Calculated properties

compound & space group & system & method & remark & result & observed \\
\hline
In$_{5}$P$_{3}$S$_{3}$ & Pmm2 & - & PBEsol & doubtful & average electronic part of the relative permittivity 8.350; direction-averaged n(0) 2.890 & - \\
BaLaI5 & C2/c & - & r2SCAN & - & average electronic part of the relative permittivity 4.673; direction-averaged n(0) 2.162 & - \\
Na2Ca2SbBi & P4mm & - & PBEsol & doubtful & average electronic part of the relative permittivity 8.140; direction-averaged n(0) 2.853 & - \\
La3CuSnSe7 & P6_3 & - & PBEsol & doubtful & average electronic part of the relative permittivity 9.787; direction-averaged n(0) 3.128 & - \\
wurtzite GaP & - & +1% equibiaxial strain in (11$\bar{2}$0) & r2SCAN+D3(BJ)-ATM & - & average electronic part of the relative permittivity 9.280; direction-averaged n(0) 3.046 & unstrained GaP (cubic, F-43m): electronic permittivity 9.11; unstrained GaP (zincblende, F-43m): refractive index 3.452 (300 K) \\
tetragonal HfO$_{2}$ & - & - & AK13 & - & average electronic part of the relative permittivity 4.575; direction-averaged n(0) 2.139; refractive index difference n$_{e}$ − n$_{o}$ -0.103 & HfO2 (phase not stated): electronic permittivity 4 (from refractive index squared), refractive index 2.122 (at 589 nm) \\
cesium potassium palladium hydride CsKPdH$_{2}$ & I4mm & - & LDA & doubtful & average electronic part of the relative permittivity 5.754; direction-averaged n(0) 2.399 & - \\
KNaTeBr2Cl4 & C2 & - & r2SCAN & - & average electronic part of the relative permittivity 3.059; direction-averaged n(0) 1.749 & - \\
BeZnCd2S2Se2 & Pm & - & PBEsol & - & average electronic part of the relative permittivity 6.566; direction-averaged n(0) 2.562 & - \\
CdGa2Se4 & P-42m & - & HLE16 & - & average electronic part of the relative permittivity 5.505; direction-averaged n(0) 2.346 & CdGa2Se4 (I-4): electronic permittivity 6.7 (in the basal plane) \\
Sr$_{2}$AsCl & R$\bar{3}$m & - & PBEsol & doubtful & average electronic part of the relative permittivity 5.982; direction-averaged n(0) 2.446 & - \\
gallium oxide GaO & Imm2 & - & PBEsol & - & average electronic part of the relative permittivity 4.571; direction-averaged n(0) 2.138 & - \\
MgIn2S2Te2 & C2 & - & r2SCAN & - & average electronic part of the relative permittivity 6.180; direction-averaged n(0) 2.486 & - \\
rubidium hafnium bromide Rb$_{2}$HfBr$_{6}$ & I4/m & - & r2SCAN & - & average electronic part of the relative permittivity 3.148; direction-averaged n(0) 1.774; refractive index difference n$_{e}$ − n$_{o}$ -0.002 & - \\
In$_{2}$Sr$_{3}$O$_{5}$Se & P4/mmm & - & PBEsol & doubtful & average electronic part of the relative permittivity 5.100; direction-averaged n(0) 2.258 & - \\
Bi4O7 & P-1 & -1.5% biaxial strain in the (100) plane & PBEsol & doubtful & average electronic part of the relative permittivity 7.251; direction-averaged n(0) 2.693 & - \\